Calculated properties

MACE-MPA-0 (machine-learned potential) run on Al3Ga3N2As4 in P3m1, trigonal, using the In3Al3N2As4 cell parameters (remark: without LO-TO splitting) finished: top optical phonon = 610 cm-1
DFT (PBEsol) run on ZnBa2O2Cl2 in C2/m, monoclinic (remark: without LO-TO splitting) finished: top optical phonon = 703 cm-1
PET-OMat-S (machine-learned potential) run on ZnHg2CdTe4 in R3m, rhombohedral finished: shear modulus (Hill average) = 15.19 GPa, Young's modulus (Hill average) = 39.80 GPa, elastic constant C11 = 58.51 GPa, elastic constant C12 = 24.01 GPa, elastic constant C13 = 21.42 GPa, elastic constant C33 = 64.53 GPa
hybrid DFT (HSE06) run on Mg2Zn2SeTe3 in R3m, rhombohedral finished: volume = 29.5 Å³/atom
DFT (r2SCAN) run on HfCaN2 in I41/amd, tetragonal finished: hole mass (harmonic mean over directions) = 0.604 m_e
r2SCAN+rVV10 run on AuRu2Sc3 in P4/mmm, tetragonal finished: energy of formation = -0.76 eV/atom
WC run on Pd4SiGe in Imma, orthorhombic (remark: doubtful: it includes the strain energy of another functional's geometry) finished: energy of formation = -0.58 eV/atom
DFT (LDA) run on ZnHg3S4 in R3m finished: energy of formation = -0.41 eV/atom